We ran r2SCAN meta-GGA on an O atom (bonded to 3 Ga; 3.08 Å from the defect) at an O vacancy holding one H (charge -1; as H on metal; the missing O was bonded to 3 Ga; nearest metals Ga at 1.9 Å, Ga at 2.1 Å, Ga at 2.4 Å, Ga at 2.7 Å and Ga at 3.4 Å) in amorphous In-Ga oxide (In:Ga = 1:2) (remark: not checked against measurements; a learned potential made the glass; it may ionize in a larger cell; metals trap two of the electrons, and in HSE06 such forms are almost never as stable as charge +1; without the cell's charged background, about 0.2 eV higher per unit of positive charge; with the core hole its sign may differ) and found that its O 1s binding energy shift in the initial-state approximation, relative to the O mean in the pristine film is 0.79 eV and its initial-state O 1s core-level shift (CLS) from the same atom's binding energy in the pristine structure is 0.58 eV.
When interstitial Zn in AlSb (F-43m) (neutral, 1e20 defects/cm³) is calculated with PBEsol (partly with r²SCAN force constants) + T-matrix and Boltzmann transport (remark: the same calculation in r2SCAN missed its lab check), the avg. phonon-defect relaxation rate 1/τ_def (f = 0.5 THz) is 0.13 ns⁻¹, the avg. phonon-defect relaxation rate 1/τ_def (f = 1 THz) is 5.3 ns⁻¹, the avg. phonon-defect relaxation rate 1/τ_def (f = 1.5 THz) is 84 ns⁻¹, the avg. phonon-defect relaxation rate 1/τ_def (f = 2 THz) is 50 ns⁻¹ and the avg. phonon-defect relaxation rate 1/τ_def (f = 3 THz) is 21 ns⁻¹.
When a C dopant on an Al site next to an Y dopant on an Al site (C_Al–Y_Al) in alpha-aluminum oxide (R-3c) (charge 0, spin 1/2, about C1 symmetry, nucleus: O with 1 C at 1.38 Å and 3 Al at 1.95 to 2.18 Å, 1.38 Å from the atom with the most spin) is calculated with DD-PBE0 on HSE06 geometries, the isotropic ¹⁷O hyperfine constant A_iso is -14.6 MHz, the anisotropic part b of the ¹⁷O hyperfine interaction (A∥ = a_iso + 2b) is -13.5 MHz, the CQ(¹⁷O) is -8.95 MHz and the integrated spin magnetization in the atom's Voronoi volume is 0.064 electrons.
We ran DFT-LDA on vacancy-compensated La-doped ZrO2 in the antipolar Pbca structure, 6.25% La on cation sites, 1.56% V_O on O sites (on a (111) polar-phase template at +1% epitaxial strain, in its own energetically favored orientation, one Zr30La2O63 quasirandom configuration) (remark: not checked against measurements) and found that its pseudocubic lattice parameter, shortest axis is 5.040 angstrom, its second-longest pseudocubic lattice parameter is 5.088 angstrom and its pseudocubic long-axis length is 5.254 angstrom.
When the gas-phase ion-pair formation e⁻ + GeH3(NMe2) → GeH3⁻ + NMe2⁺ (rearranged) + e⁻ is calculated with PBE0-D3(BJ)//ωB97X-D3(BJ) (remark: not checked against measurements), the 0 K thermochemical limit for the reaction is 7.18 eV.
When a Zn atom (bonded to 5 O at 1.96 to 2.49 Å) in amorphous indium zinc oxide with an atomic In:Zn ratio of 1:2 (non-defective cell, melt-quench realization 3) is calculated with HSE06 on r²SCAN geometries (remark: such values missed their lab check; a learned potential made the glass), the ⁶⁷Zn quadrupole coupling C_Q (eQV_zz/h) is -11.8 MHz.
When N/Cl anion-site codoped P21/c monoclinic ZrO2 at 1.56% and 1.56% of anion sites respectively (no external stress, supercell composition Zr32O62NCl) is calculated with r²SCAN+rVV10 (remark: not checked against measurements), the calculated band gap (counting any defect levels) is 3.95 eV.
We ran HSE06-D3//r²SCAN+rVV10 on CO2 adsorbed on aminated monoclinic HfO2 (001) with surface densities of 3.8 bridging NH2 and 3.8 bridging OH per nm² (coverage 0.95 per nm², reacted: CH2NO2 (with NH2 from the surface, on Hf)) (remark: not checked against measurements; the surface is metastable, as it has a lower form; other products may be lower) and found that its reactive adsorption energy E_ads vs. gas-phase adsorbate (more negative = stronger binding) is -1.20 eV.
We ran PBEsol on HSE06 geometries on a Ga dopant on a Ti site next to an O monovacancy (Ga_Ti–V_O) in rutile (titania) (charge 0, spin 1/2, about C1 symmetry, nucleus: Ti with 6 O at 1.86 to 2.03 Å, 2.83 Å from the atom with the most spin) (remark: the defect's images may have set the spin's place) and found that its integrated spin magnetization in the atom's Voronoi volume is 0.119 electrons.
We ran r²SCAN on HSE06 geometries on a Zn dopant on a Ge site (Zn_Ge) in rutile germania (charge +1, spin 3/2, about C2h symmetry, nucleus: Ge with 6 O at 1.82 to 1.93 Å, 1.93 Å from the atom with the most spin, mean of 2 alike) (remark: the isotropic part lacks core polarization) and found that its a_iso(⁷³Ge) is 5.00 MHz and its anisotropic ⁷³Ge hyperfine coupling constant b (A∥ = a + 2b) is -0.08 MHz.
We ran rev-vdW-DF2 on the reaction CHCHCCHCHCHCCO* → CHCHCCHCHCHC* + CO* on Rh(100) (remark: not checked against measurements) and found that its reaction energy with each species adsorbed separately is -0.64 eV.
We ran r2SCAN meta-GGA on one impact of a neutral 25 eV Kr atom on initially bare Si(100), with buckled dimers (p(2×2)), after adding 10.2 Cl per nm² (incident along the normal, on a line that passes 1.55 Å from Cl 0.7 Å below the top and 1.81 Å from Cl 1.9 Å below the top, slab at 0 K, at the moment of the greatest force on the projectile) (remark: not checked against measurements; one trajectory, not a mean) and found that its system potential energy measured from that of the unperturbed target and the free projectile is 4.69 eV.
When a zero-bias junction of w-AlN(0001) with Ti-terminated TiN(111) on both sides (8 cation planes thick, rock-salt TiN strained to fit the film, abrupt single-domain model, with 2/3 N added for each outermost cation at its top interface, polarized away from the top interface) is calculated with PBEsol on r²SCAN+rVV10 geometries (remark: not checked against measurements; an electrode reconstructed; includes any change in the interface's reconstruction), the energy relative to the stoichiometric interface (N2 reference at 0 K, uncorrected) is 0.15 eV per N added.
When one N2 molecule in amorphous SiN:H containing 20 at.% hydrogen (modeled as Si44N62H26) (at one cell's bottleneck, in a ring of 10 Si and 10 N atoms, centred 1.68 Å from the nearest atom of the undisturbed glass, closest contact N to H 2.06 Å) is calculated with transition-state theory on r²SCAN+rVV10 (remark: not checked against measurements; the glass is a bond-switching model; for the intact gas, which may also react with the glass; uncertain by an order of magnitude or more; a real film may be far more permeable), the decimal logarithm of the permeability P (mol m⁻¹ s⁻¹ Pa⁻¹) of that simulation cell in the dilute-gas limit at 25 °C is -36.2, the decimal logarithm of the permeability P (mol m⁻¹ s⁻¹ Pa⁻¹) of that simulation cell in the dilute-gas limit at 200 °C is -28.5 and the decimal logarithm of the permeability P (mol m⁻¹ s⁻¹ Pa⁻¹) of that simulation cell in the dilute-gas limit at 400 °C is -24.5.
When N_i migration in VSi2 (vanadium disilicide) (P6_222) is calculated with RPBE on rescaled r²SCAN geometries (remark: not checked against measurements; by separate channels that join only at a higher energy), the energy barrier to diffusion parallel to the (001) plane uncorrected for zero-point vibrations is 0.60 eV and the ZPE-corrected (001) in-plane migration barrier (ZPE from r2SCAN) is 0.56 eV.
When a single O2 molecule in an interstitial position in amorphous 1:5 In-Ga oxide (located by a void, where at net charge 0 it sits as triplet molecular O2, one end forming a 2.55 Å In–O bond and the other O free of metal bonds, electron chemical potential at the CBM, referred to gaseous O2) is calculated with HSE06 (relaxed in HSE06) (remark: a learned potential made the glass; not checked against measurements, and a related check on crystals missed; without dispersion; one site in one model; includes a lasting rearrangement of the glass), the energy of formation for charge state 0 is 1.49 eV.
We ran r2SCAN meta-GGA on Ru at the Rh(111)/3C-SiC(111) coincidence interface with Si-terminated SiC (one solute per 0.75 nm² of interface, lattice-matched at 4:3 surface cells with a 30° twist, mismatch strain of 0.7% and 0.7% taken up by SiC) (remark: not checked against measurements; an idealized interface, with no sites tried inside the SiC) and found that its segregation energy at the most stable site, relative to a substitutional site in bulk Rh (negative = favorable segregation) is 0.00 eV.
We ran RPBE//rev-vdW-DF2 on the reaction SiH3CH3* → SiH2CH3* + H* on Ru/Si-terminated CsCl-type RuSi(110) precovered with 7.2 Cl per nm² (0.97 nm² cell) (remark: the layer rearranges into a higher form than its reference, and a lower one may exist; the surface itself rearranges; the reactant is unbound in this method, so this means little) and found that its forward barrier Ea,fwd, referenced to the adsorbed reactant is 0.45 eV.
We ran HSE06 hybrid DFT on a Pd dopant on an Al site (Pd_Al) in wurtzite aluminum nitride (P6_3mc) (charge -1, spin 1, about Cs symmetry, nucleus: Pd with 4 N at 2.13 to 2.16 Å, part of the defect and with the most spin) and found that its integrated spin magnetization in the atom's Voronoi volume is 1.168 electrons, its net s-electron spin within the atom's projector augmented-wave sphere is -0.001 electrons, its local p-channel spin population (PAW-sphere projection) is 0.031 electrons, its d-orbital spin population in the atom's PAW sphere is 1.031 electrons and its f-orbital spin population in the atom's PAW sphere is 0.001 electrons.
When wurtzite AlN with 16.7% Mg and 16.7% Zr on the cation sublattice (+2% biaxially strained (0001) film, disorder represented by a single Al32Mg8Zr8N48 SQS, concerted polarization flip through the flat-layered hexagonal structure) is calculated with GGA-PBEsol (remark: not checked against measurements), the polarization reversal barrier is 108.4 meV per formula unit, the energy of the polarization-reversed state with respect to the starting state, for a fixed dopant arrangement is -6.3 meV per formula unit and the spontaneous polarization Ps (half the switched charge along c) is 99.0 μC/cm2.
We ran HSE06 on r²SCAN geometries on an O atom (bonded to 4 In; 3.39 Å from the defect) at an O vacancy with one H 4.0 Å away (charge -1; as H on metal; the missing O was bonded to 4 In; the metals nearest to the vacant site are In at 1.7 Å, In at 1.9 Å, In at 2.0 Å, Zn at 3.7 Å and Ga at 3.8 Å) in amorphous In-Ga-Zn oxide (In:Ga:Zn = 4:1:1) (remark: such values missed their lab check; a learned potential made the glass; metals trap two of the electrons, and in HSE06 such forms are almost never as stable as charge +1) and found that its C_Q (e²qQ/h) of ¹⁷O is -2.74 MHz.
When Mg on Zr's site next to Ti on Zr's site in monoclinic ZrO2 (P21/c) (charge 0, atom: O with 1 O at 1.50 Å, 1 Mg at 2.04 Å and 1 Zr at 2.22 Å, 2.0 Å from the defect) is calculated with r2SCAN meta-GGA, the O Bader charge q (ground state) is -0.75 e and the shift in the QTAIM atomic charge of O from its value in the defect-free crystal is 0.55 e.
We ran r²SCAN on r²SCAN+rVV10 geometries on HfS2(P-3m1):Nb_Hf 11.1%, 1.7×10²¹ cm⁻³ (neutral dopants periodically arranged in the layered bulk, cell fixed to the undoped r2SCAN+rVV10 one, spin-orbit interaction omitted) (remark: not checked against measurements; its carriers are neither clearly free nor bound; the conduction band edge is ill-defined) and found that its shift ΔE of the lowest CBM-derived majority-spin level upon doping is -0.579 eV, its spectral weight of the lowest CBM-derived majority-spin level is 53 %, its dopant-induced energy shift of the second-lowest level arising from conduction-band-edge splitting in the majority-spin channel is 0.331 eV and its percentage spectral weight of the second-lowest split CBM level, majority-spin channel is 38 %.
When the decomposition of chemisorbed or physisorbed SiClI to surface-bound SiI and Cl on Co/Si-terminated CoSi2(110) is calculated with rev-vdW-DF2 (remark: not checked against measurements), the reaction energy with each species adsorbed separately is -0.28 eV.
When a Ge dopant on a Ga site next to a N dopant on an O site (Ge_Ga–N_O) in beta-gallium(III) oxide (most stable configuration of each charge state) is calculated with DD-r²SCAN (remark: its two charges lie on unlike sites or axes; not checked against measurements), the E(+/0) - E_VBM is 2.61 eV, the pressure coefficient of the (+1/0) transition level relative to the valence band maximum is 0 meV/GPa and the d[EC − ε(+1/0)]/dP is 45 meV/GPa.
We ran r²SCAN+rVV10 + harmonic transition-state theory on rescaled r²SCAN geometries and vibrations on Cl migration by the interstitial mechanism in Mo2C (Pbcn) (in the fastest direction, along [001], under 1 bar of Cl2, as if the solution stayed dilute and no compound formed) (remark: not checked against measurements; the lowest interstitial has a host atom off its site, which may take a high barrier to reach; in the undisturbed crystal it would dissolve less, bind to vacancies more strongly and perhaps move faster; the small cell strains the saddle, raising its energy; one saddle of the network is mostly a move of host atoms, with an assumed prefactor; reaching this path from the most stable site may cost more) and found that its log10 permeability in atoms/(m·s) at 100 °C is -56.0, its log10 permeability in atoms/(m·s) at 400 °C is -23.5 and its log10 permeability in atoms/(m·s) at 800 °C is -8.4.
We ran rev-vdW-DF2 on an ordered monolayer of the phosphonic acid C11H23O3P (R-PO(OH)2 → RPO3H* + ½ H2, R = undec-10-enyl) on bare (110)-oriented tantalum surface (molecules packed at 3.72 per nm², 2 to a cell) and found that its tail gauche bond count is 0 per cell, its average number of bonds formed with the substrate is 3 per molecule and its average O(molecule)–Ta(surface) bond distance is 2.24 angstrom.
When Si-Ge bond oxidation by H2O2 + HCl in water (SiGe, cluster model SiH(GeH3)(OH)-GeH3) (multi-step oxidation pathway, 3 extra explicit waters, 1 mol L⁻¹ pre-associated etchant) is calculated with ωB97M-V/C-PCM//B3LYP-D4 (remark: this method missed its lab check; the change with temperature is unreliable; ωB97M-V's barriers for Ge and SiGe are far above those from measured etch rates), the lg(k/s⁻¹) per bond from Eyring theory at 80 °C and c(preassociated etchant) = 1 mol/L is -2.4.
When an ordered monolayer of the amine C10H6F17N (R-NH2 → RNH2*, R = 1H,1H,2H,2H-perfluorodecyl) on bare Ni(111) (3.21 molecules per nm², 1 per cell) is calculated with rev-vdW-DF2 (remark: this kind of calculation missed its lab check; such changes were mostly too negative), the ΔΦ is -1.42 eV.
We ran HSE06 hybrid DFT on a Ge monovacancy near the interface between Al2O3 and Ge(001) (0.6 Å into the Ge from interface 1, the upper (001) face of Ge against Al2O3, at a site bonded to 2 Ge + 2 O) (remark: one site in one model; the defect moves or rebonds away from this site; its rebonding leaves an atom further out short of a bond) and found that its net spin moment, q = -3 is 1 μB, its min. O-Ge distance across vacancy (charge state -3) is 1.75 angstrom and its largest Hirshfeld atomic magnetic moment, on Ge, in charge state -3 is 0.25 μB.
When the surface reaction Al(C2H5)3I* + Cu* → Al(C2H5)2I* + Cu(C2H5)* on θ-CuAl2(101) with a mixed Al/Cu surface termination is calculated with r²SCAN+rVV10//rev-vdW-DF2 (remark: the same calculation in rev-vdW-DF2 missed its lab check; a lower path, on which other bonds change too, may exist; only an estimate, as no saddle converged), the E_act vs. separately adsorbed reactants is 0.54 eV.
When the amorphous phase of Ta60Al15C25 (melt-quenched, frozen ions) is calculated with PBEsol + Kubo-Greenwood (remark: the same calculation in r2SCAN missed its lab check on glasses; a learned potential made the glass), the ρ0 is 186 micro-ohm cm.